Computed values

At the PBEsol level, Hf (P63/mmc) shows a c lattice constant of 4.995 Å.